Ge4N4OS [Cm, #8] was studied in DFT (LDA), where its reciprocal of the direction-averaged inverse hole effective mass equals 2.181 m_e.
A nanosheet of Y2Se3 (yttrium sesquiselenide) (fixed Bi2Se3 cell) was studied in HSE06@PBE, where its calculated smallest direct gap equals 3.463 eV.